Computed values

Q: What does ωB97M-V//ωB97X-D3(BJ) give for Sn(CH3)4 + HBr → Sn(CH3)3Br + CH4 (gas-phase protonolysis)?
A: The κ_Eck at 100 °C for the highest-lying TS is 2.2, the κ_Eck at 200 °C for the highest-lying TS is 1.6, the κ_Eck at 300 °C for the highest-lying TS is 1.4 and the κ_Eck at 400 °C for the highest-lying TS is 1.3.

Q: What does ωB97M-V//ωB97X-D3(BJ) give for the reaction MoO2I2 + (CH3)2NNH2 → MoO2(CH3N(CH3)NH)I + HI in the gas phase?
A: The κ_Eck at 100 °C for the highest-lying TS is 1, the κ_Eck at 200 °C for the highest-lying TS is 1, the κ_Eck at 300 °C for the highest-lying TS is 1 and the κ_Eck at 400 °C for the highest-lying TS is 1.

Q: What does ωB97M-V//ωB97X-D3(BJ) give for the gas-phase protolysis Ru(CH3)Cp(CO)2 + CH3CH2OH → Ru(CH3CH2O)Cp(CO)2 + CH4?
A: The κ_Eck at 100 °C for the highest-lying TS is 2.1, the κ_Eck at 200 °C for the highest-lying TS is 1.6, the κ_Eck at 300 °C for the highest-lying TS is 1.3 and the κ_Eck at 400 °C for the highest-lying TS is 1.2.

Q: What does ωB97M-V//ωB97X-D3(BJ) give for the gas-phase formation of BCl(CH3)2 and Si(CH3)4 from B(CH3)3 and SiCl(CH3)3 via ligand exchange?
A: The κ_Eck at 100 °C for the highest-lying TS is 1, the κ_Eck at 200 °C for the highest-lying TS is 1, the κ_Eck at 300 °C for the highest-lying TS is 1 and the κ_Eck at 400 °C for the highest-lying TS is 1.

Q: What does ωB97M-V//ωB97X-D3(BJ) give for the gas-phase protolysis TaH2(CH3O)Cp2 + CH3OH → TaH(CH3O)2Cp2 + H2?
A: The κ_Eck at 100 °C for the highest-lying TS is 2.3, the κ_Eck at 200 °C for the highest-lying TS is 1.6, the κ_Eck at 300 °C for the highest-lying TS is 1.4 and the κ_Eck at 400 °C for the highest-lying TS is 1.3.

Q: What does ωB97M-V//ωB97X-D3(BJ) give for the gas-phase ligand exchange CpIr(COD) + N2H4 → Ir(NH2NH)(COD) + CpH (cod: 1,5-cyclooctadiene)?
A: The κ_Eck at 100 °C for the highest-lying TS is 1, the κ_Eck at 200 °C for the highest-lying TS is 1, the κ_Eck at 300 °C for the highest-lying TS is 1 and the κ_Eck at 400 °C for the highest-lying TS is 1.

Task: estimate the ωB97M-V//ωB97X-D3(BJ) result for Si(NH2)(OCH3)3 + NH3 → Si(NH2)2(OCH3)2 + CH3OH (gas-phase protonolysis).
Answer: κ_Eck at 100 °C for the highest-lying TS 2.5, κ_Eck at 200 °C for the highest-lying TS 1.7, κ_Eck at 300 °C for the highest-lying TS 1.4 and κ_Eck at 400 °C for the highest-lying TS 1.3